Computed values

trigonal ordered GaSe0.25S0.75 (space group P3m1, No. 156), under -0.8% of biaxial strain in the (0001) plane | TASK | theoretical width of the largest electronic gap close to EF: 2.474 eV | theoretical gap between the highest occupied and lowest unoccupied levels: 2.474 eV
orthorhombic BC2N(110) (space group P2221, No. 17), 5.1 Å film | HSE06@PBE | ionization potential (IP): 6.3 eV
IrCo6 (space group R-3) | PBEsol | cell parameter a: 6.596 Å | unit cell dimension c: 6.101 Å | mass density: 11.83 g/cm³ | average nearest-neighbor distance: 2.453 Å | smallest interatomic separation: 2.444 Å
rhombohedral ordered Cs0.5Rb0.5H (space group R-3m, No. 166) | PBE | cell parameter a: 4.408 Å | unit cell dimension c: 21.71 Å
tetragonal AuZr2 (space group I4/mmm, No. 139) | PET-MAD-S 1.6 (machine-learned potential) (remark: doubtful: it relaxed to a cell whose proportions differ from the given one's by over 8%) | enthalpy of formation: -0.5 eV per atom
hexagonal ZnCdMgTe3 (space group P63mc, No. 186) | PBEsol | lowest optical phonon frequency at Γ (imaginary shown as negative): 12.94 cm^-1
anatase-type zirconia | GLLB-SC | theoretical VBM–CBM gap: 7.1 eV; vs measured: ZrO2 (phase not stated): band gap 5.8 eV (indirect)
rhombohedral antimony telluride (space group R-3m, No. 166), two-dimensional crystal, 1 layer | vdW-DF-cx | theoretical min. direct gap: 0.999 eV
hexagonal TiSiC2(10-10) (space group P63mc, No. 186), 8.3 Å film | PBE | surface energy σ: 1.7 J/m^2
K2Ba3Sr3 (space group R3m), (11-20) surface, 3.5 Å film | PBE | DOS near EF (about ±0.2 eV): 1.783 states/eV per atom
tetragonal Ta4C5 (space group I4/m, No. 87) | PBE | mean atomic volume: 12 Å3/atom
scandium chloride, tellurium incorporated on the chlorine sublattice in a sheet, 1 in 24 | HSE06 (remark: doubtful) | ionization potential (IP): 7.2 eV
NaLiTa2O6 (space group R3) | SevenNet-l3i5 (machine-learned potential) | enthalpy of formation: -2.7 eV per atom
Si2CGe (space group R3m), neutral Ge vacancy, 28-atom cell | AM05 | DOS near EF (about ±0.4 eV): 0.161 states/eV per atom
trigonal ordered In0.75Al0.25N(11-20) (space group P3m1, No. 156), 6.9 Å film | PBE (remark: doubtful: it includes the strain energy of another functional's geometry) | surface energy σ: 1.2 J/m^2
orthorhombic Ti2Hf2CN(010) (space group Cmmm, No. 65), 11.4 Å film | PBE | workfunction: 3.5 eV
InSbSe3, two-dimensional crystal | HSE06 | theoretical width of the largest electronic gap close to EF: 1.200 eV | theoretical gap between the highest occupied and lowest unoccupied levels: 1.200 eV
Mg3P2 (space group Pn-3m), (111) surface, 6.9 Å film | r2SCAN | surface energy σ: 0.5 J/m^2
tetragonal MgCaF4 (space group I41md, No. 109), copper incorporated on the calcium sublattice, 1 in 4 | r2SCAN | total spin moment per cell: 1 Bohr magnetons | largest atomic spin magnetic moment: 0.794 Bohr magnetons
hexagonal indium monosulfide (space group P-6m2, No. 187), two-dimensional crystal, 3 layers | PBE+D3(BJ) | ionization potential (IP): 6.0 eV
orthorhombic VTaO5 (space group Pnma, No. 62), zirconium incorporated on the tantalum sublattice, 1 in 4 | PBEsol (remark: doubtful) | ΔE_sub: 1.0 eV
Be4Se3S (space group P-43m) | PET-OMat-S (machine-learned potential) | ΔE_mix vs. F-43m BeSe and F-43m BeS: 11.49 meV atom⁻¹
SnGeSi6O16 (space group C2) | PBE (remark: doubtful) | hole effective mass mh* harmonically averaged over directions: 3.354 m₀
orthorhombic Al2Mo(010) (space group Cmmm, No. 65), 18.2 Å film | PW91 (remark: doubtful: it includes the strain energy of another functional's geometry) | surface energy σ: 1.8 J/m^2